First-principles data

Formula & Symmetry & Case & Method & Remark & Result \\
\hline
Ir & Fm-3m & free-standing 0.68 nm thick (110) film, 5 atomic layers, with 9.5 H atoms/nm² adsorbed in an ordered layer on the top face & r²SCAN & magnetic here, unlike the bulk, perhaps spuriously; functionals differ widely on its moments & density of states at the Fermi level (per atom of the conductor) 1.48 states/(eV atom) \\
Mo1 Si2 & I4/mmm & freestanding 0.59 nm (101) film, 6 atomic layers thick, Si surface and Mo subsurface layers on each side, 0.99 Å apart before relaxation & RPBE on rescaled r2SCAN geometries & - & density of states at the Fermi level 0.500 states/(eV atom) \\
Al1 Ir1 & Pm$\bar{3}$m & randomly distributed N interstitials, concentration of 2.8 per 100 lattice sites, starting from the MLIP-selected site & GGA-PBEsol & the interstitials may not be on their most stable site; many interstitials left their starting site & density of states at the Fermi level 0.19 states/(eV atom) \\
Os & P6$_3$/mmc & freestanding 0.86 nm (0001) film, 4 monolayers & PBEsol + non-self-consistent spin-orbit coupling on rescaled r2SCAN geometries & - & density of states at the Fermi level 0.774 states/(eV atom) \\
Co1 Si1 & P2$_1$3 & freestanding 0.44 nm (100) film, 8 layers of atoms, each face ending in cobalt and silicon, cut 0.87 Å above the Co/Si layer beneath & PBEsol on rescaled r2SCAN geometries & the relaxation wasn't fully converged; functionals differ widely on its moments & density of states at the Fermi level 0.456 states/(eV atom) \\
RuAl & Pm-3m & free-standing 1.47 nm diameter [100] nanowire, 38 atoms per repeat, as Al19Ru19 & PBEsol on rescaled r2SCAN geometries & functionals differ widely on its moments & density of states at the Fermi level 1.01 states/(eV atom) \\
Mo1 P1 & P$\bar{6}$m2 & unsupported nanowire of diameter 0.81 nm with its axis along [10$\bar{1}$0], made, modeled as a periodic Mo$_{10}$P$_{10}$ cell of 20 atoms & RPBE on rescaled r2SCAN geometries & partly reconstructed from the ideal cut & density of states at the Fermi level (broadened, with the Fermi level inside its gap) 0.342 states/(eV atom) \\
Al4Ca & I4/mmm & antisite disorder, long-range order parameter 0.75, where 1 is ordered and 0 random & LDA on PBEsol geometries & the lattice partly rebuilt itself on relaxing; a cell changed shape, which a film might not allow & density of states at the Fermi level 0.39 states/(eV atom); energy above the perfect crystal 0.078 eV/atom \\
Mo & Im$\bar{3}$m & freestanding 1.78 nm (110) film, 8-atomic-layer slab, ordered H adsorption on the top side at a coverage of 7.1 × 10¹⁴ atoms/cm² & PBEsol on rescaled r2SCAN geometries & - & density of states at the Fermi level (per atom of the conductor) 0.755 states/(eV atom) \\
Ru2 Si1 & Pnma & disorder due to antisite defects, S$_{LRO}$ = 0.74, versus 1 for the ordered crystal and 0 for random site occupancy & LDA on PBEsol geometries & - & density of states at the Fermi level 0.68 states/(eV atom); energy above the perfect crystal 0.105 eV/atom \\
Ta & Im$\bar{3}$m & randomly distributed B interstitials, 6.0 defects per 100 lattice sites & GGA-PBEsol & - & density of states at the Fermi level 1.1 states/(eV atom) \\
Al3 Sc1 & Pm$\bar{3}$m & freestanding 4.01 nm (111) film, 17 monolayers & PBEsol on rescaled r2SCAN geometries & - & density of states at the Fermi level 0.350 states/(eV atom) \\
C1 W1 & P$\bar{6}$m2 & freestanding 1.26 nm (10$\bar{1}$0) film, thickness: 10 atomic layers, surfaces: nonequivalent, top termination: C & PBEsol on rescaled r2SCAN geometries & functionals differ widely on its moments & density of states at the Fermi level 0.360 states/(eV atom) \\
AuAl & P21/m & randomly placed Au atoms on Al sites, 6.0 per 100 lattice sites, or 12% of the Al sites & LDA on PBEsol geometries & the perfect host distorts too; a cell changed shape, which a film might not allow & density of states at the Fermi level 0.22 states/(eV atom) \\
Si2 V1 & P6$_2$22 & unsupported nanowire of diameter 0.46 nm with its axis along [2$\bar{1}$$\bar{1}$0], made, modeled as a periodic V$_2$Si$_4$ cell of 6 atoms & RPBE on rescaled r2SCAN geometries & its moments gain little, and may vanish with more k-points & density of states at the Fermi level (broadened, with the Fermi level inside its gap) 0.0102 states/(eV atom) \\
Si2 W1 & I4/mmm & randomly distributed O interstitials, 12.2 defects per 100 lattice sites & GGA-PBEsol & - & density of states at the Fermi level 0.17 states/(eV atom) \\
Ni1 Si2 & Fm$\bar{3}$m & Ni randomly substituted for Si, concentration 4% on the silicon sublattice, 2.9 per 100 sites overall & LDA on PBEsol geometries & - & density of states at the Fermi level 0.27 states/(eV atom) \\
Ru & P6$_3$/mmc & freestanding 1.71 nm (0001) film, 8-atomic-layer slab, ordered F adsorption on the top side at a coverage of 7.9 × 10¹⁴ atoms/cm² & PBEsol on rescaled r2SCAN geometries & - & density of states at the Fermi level (per atom of the conductor) 0.917 states/(eV atom) \\
Ti & P6$_3$/mmc & randomly distributed C interstitials, 3.1 defects per 100 lattice sites & LDA on PBEsol geometries & - & density of states at the Fermi level 0.88 states/(eV atom) \\
Al1 Y1 & Cmcm & disorder due to antisite defects, S$_{LRO}$ = 0.00, versus 1 for the ordered crystal and 0 for random site occupancy & r2SCAN on PBEsol geometries & even the perfect host changes shape in PBEsol, so it may not keep this structure; the lattice partly rebuilt itself on relaxing; a cell changed shape, which a film might not allow & density of states at the Fermi level 0.74 states/(eV atom); energy above the perfect crystal 0.169 eV/atom \\
Ni1 Si1 & Pnma & unsupported nanowire of diameter 1 nm with its axis along [010], made, modeled as a periodic Ni$_{11}$Si$_{11}$ cell of 22 atoms & r²SCAN & another spin state competes & density of states at the Fermi level 0.505 states/(eV atom) \\
CoSi2 & Fm-3m & free-standing 3.07 nm thick (111) film, 30 atomic layers, both faces Si-terminated and cut 0.77 Å above the next Co layer, with 8.2 O atoms/nm² adsorbed in an ordered layer on the top face & PBEsol on rescaled r2SCAN geometries & - & density of states at the Fermi level (per atom of the conductor) 0.396 states/(eV atom) \\
Al1 Rh1 & Pm$\bar{3}$m & Cl randomly substituted for Rh, concentration 12% on the rhodium sublattice, 6.1 per 100 sites overall & LDA on PBEsol geometries & many defects may have changed form on relaxing & density of states at the Fermi level 0.26 states/(eV atom) \\
Pt2 Si1 & I4/mmm & Pt randomly substituted for Si, concentration 18% on the silicon sublattice, 6.1 per 100 sites overall & LDA on PBEsol geometries & even the perfect host changes shape in PBEsol, so it may not keep this structure; a cell changed shape, which a film might not allow & density of states at the Fermi level 0.38 states/(eV atom) \\